Within rev-vdW-DF2, the decomposition step of surface-bound cyclic CH2CH2CH2CHCH to cyclic CH2CH2CHCHCH plus adsorbed H on Ir(111) (remark: this method missed its lab check) is found to have an activation barrier from the adsorbed reactant of 0.52 eV and an energy of the transition state relative to the gas-phase reactant of -1.03 eV.
A surface Ni atom (bonded to H and 4 Si, and to Si of the adsorbate; 0.1 Å above the adsorbate-free surface's top heavy atom) beside reacted SiH3Cl (split into SiH3 (on Ni and Si) and Cl (on Si)) on bare Pnma-NiSi(010) (shortest cell edge along b) (adsorption density 0.89 nm⁻²) was studied in r2SCAN ΔSCF on r2SCAN+rVV10 geometries (remark: its lab check passed, but had no case like this; the thin slab distorts; the surface is metastable, as it has a lower form; other products may be lower), where its core-level Ni 2p3/2 binding-energy shift (relative to the substrate's own line) equals -0.47 eV, its initial-state part of the Ni 2p3/2 shift (relative to the substrate's own line) equals -0.46 eV and its final-state (screening) part of the Ni 2p3/2 shift (relative to the substrate's own line) equals -0.01 eV.
gaseous BCl(OMe) (name: chloro(methoxo)boron) was studied in ωB97X-D3(BJ), where its B-Cl distance equals 1.751 Å, its B-O distance equals 1.328 Å and its Cl-B-O angle equals 122 degrees.
the reaction SiClBr2(g) + e⁻ → SiClBr⁻(g) + Br(g) was studied in r2SCAN-D4//ωB97X-D3(BJ) (remark: not checked against measurements), where its thermochemical threshold energy at 0 K equals 1.01 eV.
Within r²SCAN, polar orthorhombic (Pca21) HfO2 with V on 12.5% of the cation sites and compensating vacancies on 3.12% of the cation sites (stress-free, one quasi-random Hf27V4O64 cell, single domain, axis 1 the long one and 3 along the polarization as counted from fluorite) (remark: not checked against measurements) is found to have a piezoelectric constant d33 of -3.3 pm/V, a piezoelectric constant d31 of -10.3 pm/V, a piezoelectric constant d32 of 0.0 pm/V, a piezoelectric constant d15 of -10.2 pm/V, a piezoelectric constant d24 of 9.0 pm/V and a piezoelectric constant d33,f of a clamped film (along c) of -5.07 pm/V.
Within binary-encounter-Bethe (BEB) theory on Hartree-Fock orbitals with an ωB97M-V threshold, gaseous Mo(CO)4(NMe3) (name: tetracarbonyl(trimethylamine)molybdenum) (remark: not checked against measurements; Hartree-Fock's electronic state may differ from DFT's) is found to have a peak total electron-impact ionization cross section of 26.2 Å² and an electron energy at the peak of the ionization cross section of 84 eV.
Within PBEsol on rescaled r2SCAN geometries, an interstitial F atom in Ta (space group #229) (in 1 bar HF + 1 bar H2, provided no compound precipitates) (remark: not checked against measurements) is found to have a log10 of the solubility in F atoms per host atom (100 °C) of -23.9, a log10 of the solubility in F atoms per host atom (400 °C) of -15.0 and a log10 of the solubility in F atoms per host atom (800 °C) of -10.7.
C on O's site next to interstitial F in alpha-quartz SiO2 (space group P3221) (charge 0, spin 1/2, about C1 symmetry, nucleus: Si with 3 O at 1.61 Å and 1 C at 1.82 Å, 1.82 Å from the atom with the most spin, mean of 2 alike) was studied in PBEsol on HSE06 geometries, where its net spin on the atom (in its Voronoi cell) equals 0.023 electrons.